DFT results

Task: estimate the HSE06 result for S on the As site (S_As) in rock-salt AsIn in Fm-3m, #225 (sublattice concentration 1/16).
Answer: substitution energy -1.34 eV

Q: What does HSE06 give for the (110) surface of CaY2Pd in P4/mmm (7.5 Å film)?
A: The work function is 2.97 eV.